DFT results

perturbation theory (r2SCAN) gives Ga2GeTe (space group #122) an ε∞ (AMSET input) of 13.8.
HSE06 predicts that the barium yttrium copper sulfide BaYCuS3 (space group #63) has a κL along the highest-κL direction (BTE, HSE06, 300 K) of 3.50 W m-1 K-1 and a κL/κL,bulk for a grain size of 50 nm (HSE06, 300 K) of 67.5 %.
r²SCAN predicts that half-Heusler ThPtSn (temperature: 600, carriers: holes, doping: 19) has an AMSET input longitudinal modulus of 178 GPa.
r²SCAN predicts that intermetallic Mn3Ni5 (space group #65) has a mean atomic volume of 11.5 Å3/atom.
Meep, on r2SCAN predicts that the tantalum cobalt silicide TaCoSi (space group #62) has an extinction ratio of the wire-grid polariser at a wavelength of 365 nm of 31.3 dB and a TM transmittance of the wire-grid polarizer at 365 nm of 65 %.
r²SCAN predicts that the (11-20) surface of Hf2Ta2Al3 (space group P6/mmm) has a surface energy γ of 2.15 J m⁻².
r²SCAN gives a (10-10)-oriented intermetallic WAl5 surface (space group #182) a workfunction of 4.26 eV.
Boltzmann equation in the hybrid HSE06 predicts that O3-NaScO2 (temperature: 300) has an average lattice thermal conductivity at room temperature from the Boltzmann transport equation (HSE06) of 12.23 W m-1 K-1, a lowest principal lattice thermal conductivity (LTC) at room temperature from an HSE06 phonon BTE calculation of 6.59 W m-1 K-1, a κph anisotropy ratio (max/min, 300 K, HSE06-BTE) of 2.29, an average phonon linewidth-to-frequency ratio at room temperature from the Boltzmann transport equation with HSE06 of 1.71 % and a ratio of coherences' conductivity κC to total lattice thermal conductivity at room temperature (Boltzmann equation, HSE06) of 1.86 %.